DFT results

Formula  Method  Remark  Result
isolated In adatom at the A-type step (square microfacet) of Zn(0001)  transition-state theory on RPBE with r²SCAN+rVV10's prefactor  the same calculation in r2SCAN+rVV10 missed its lab check on barriers  hop frequency per pathway for crossing the descending step at 25 °C 6.6e+09 s⁻¹; hop frequency per pathway for crossing the descending step at 100 °C 1.7e+10 s⁻¹
isolated Al adatom at an Cu-alloyed A-type step edge on Al(111) (Cu in alternate edge sites)  transition-state theory on r²SCAN+rVV10  this method missed its lab check on barriers; the added element's arrangement is assumed; the prefactor is assumed, and may be tenfold off; only a scale, as the barrier is under 3 kT  hop frequency per pathway for crossing the descending step at 25 °C 3.2e+12 s⁻¹; hop frequency per pathway for crossing the descending step at 100 °C 3.2e+12 s⁻¹; hop frequency per pathway for crossing the descending step at 250 °C 3.2e+12 s⁻¹; hop frequency per pathway for crossing the descending step at 400 °C 3.2e+12 s⁻¹
isolated W adatom at the A-type step (square microfacet) of Os(0001)  transition-state theory on r²SCAN+rVV10  this method missed its lab check on barriers  hop frequency per pathway for crossing the descending step at 25 °C 5.2e-10 s⁻¹; hop frequency per pathway for crossing the descending step at 100 °C 1.3e-05 s⁻¹; hop frequency per pathway for crossing the descending step at 250 °C 1.3 s⁻¹; hop frequency per pathway for crossing the descending step at 400 °C 740 s⁻¹
isolated Al adatom at the A-type step (square microfacet) of Au(111)  transition-state theory on PBEsol with r²SCAN+rVV10's prefactor  the same calculation in r2SCAN+rVV10 missed its lab check on barriers; the adatom is metastable, as it's lower once it enters or rearranges the surface  hop frequency per pathway for crossing the descending step at 25 °C 1.9e+09 s⁻¹; hop frequency per pathway for crossing the descending step at 100 °C 8.7e+09 s⁻¹; hop frequency per pathway for crossing the descending step at 250 °C 4.8e+10 s⁻¹; hop frequency per pathway for crossing the descending step at 400 °C 1.3e+11 s⁻¹
a single Ru adatom at a B step (with a triangular microfacet), with Ta in every third site of its edge, of Ru(0001)  transition-state theory on RPBE with PBEsol's prefactor  the same calculation in r2SCAN+rVV10 missed its lab check on barriers; the added element's arrangement is assumed  hop frequency per pathway for crossing the descending step at 25 °C 0.032 s⁻¹; hop frequency per pathway for crossing the descending step at 100 °C 21 s⁻¹; hop frequency per pathway for crossing the descending step at 250 °C 33000 s⁻¹; hop frequency per pathway for crossing the descending step at 400 °C 1.9e+06 s⁻¹
isolated Nb adatom at the A-type step (square microfacet) of Ir(111)  transition-state theory on PBEsol with r²SCAN+rVV10's prefactor  the same calculation in r2SCAN+rVV10 missed its lab check on barriers  hop frequency per pathway for crossing the descending step at 25 °C 2.7e-07 s⁻¹; hop frequency per pathway for crossing the descending step at 100 °C 0.0018 s⁻¹; hop frequency per pathway for crossing the descending step at 250 °C 41 s⁻¹; hop frequency per pathway for crossing the descending step at 400 °C 11000 s⁻¹
a single Mo adatom at an A step (with a square microfacet) of Re(0001)  transition-state theory on RPBE with r²SCAN+rVV10's prefactor  the same calculation in r2SCAN+rVV10 missed its lab check on barriers  hop frequency per pathway for crossing the descending step at 25 °C 5.9e-06 s⁻¹; hop frequency per pathway for crossing the descending step at 100 °C 0.022 s⁻¹; hop frequency per pathway for crossing the descending step at 250 °C 260 s⁻¹; hop frequency per pathway for crossing the descending step at 400 °C 48000 s⁻¹
a single Zn adatom at a B step (with a triangular microfacet) of Pd(111)  transition-state theory on r²SCAN+rVV10 with PBEsol's prefactor  this method missed its lab check on barriers; the slab's magnetism may be an artefact  hop frequency per pathway for crossing the descending step at 25 °C 82000 s⁻¹; hop frequency per pathway for crossing the descending step at 100 °C 2.7e+06 s⁻¹; hop frequency per pathway for crossing the descending step at 250 °C 1.4e+08 s⁻¹; hop frequency per pathway for crossing the descending step at 400 °C 1.3e+09 s⁻¹
a single Au adatom at a B step (with a triangular microfacet) of Rh(111)  transition-state theory on RPBE with PBEsol's prefactor  the same calculation in r2SCAN+rVV10 missed its lab check on barriers  hop frequency per pathway for crossing the descending step at 25 °C 6.7e+06 s⁻¹; hop frequency per pathway for crossing the descending step at 100 °C 7.6e+07 s⁻¹; hop frequency per pathway for crossing the descending step at 250 °C 1.2e+09 s⁻¹; hop frequency per pathway for crossing the descending step at 400 °C 5.7e+09 s⁻¹
a single Pt adatom at a close-packed step of Ag(100)  transition-state theory on r²SCAN+rVV10  this method missed its lab check on barriers; the adatom is metastable, as it's lower once it enters or rearranges the surface  hop frequency per pathway for crossing the descending step at 25 °C 3.4e-14 s⁻¹; hop frequency per pathway for crossing the descending step at 100 °C 5.3e-09 s⁻¹; hop frequency per pathway for crossing the descending step at 250 °C 0.0044 s⁻¹; hop frequency per pathway for crossing the descending step at 400 °C 8.4 s⁻¹
isolated Zr adatom at a close-packed step edge of Nb(110)  transition-state theory on PBEsol  the same calculation in r2SCAN+rVV10 missed its lab check on barriers  hop frequency per pathway for crossing the descending step at 25 °C 2.1e-11 s⁻¹; hop frequency per pathway for crossing the descending step at 100 °C 8.9e-07 s⁻¹; hop frequency per pathway for crossing the descending step at 250 °C 0.17 s⁻¹; hop frequency per pathway for crossing the descending step at 400 °C 140 s⁻¹
V self-adatom at a close-packed step on V(110)  transition-state theory on r²SCAN+rVV10 with PBEsol's prefactor  this method missed its lab check on barriers; functionals disagree on its spin  hop frequency per pathway for crossing the descending step at 25 °C 3.5e-12 s⁻¹; hop frequency per pathway for crossing the descending step at 100 °C 2.3e-07 s⁻¹; hop frequency per pathway for crossing the descending step at 250 °C 0.069 s⁻¹; hop frequency per pathway for crossing the descending step at 400 °C 75 s⁻¹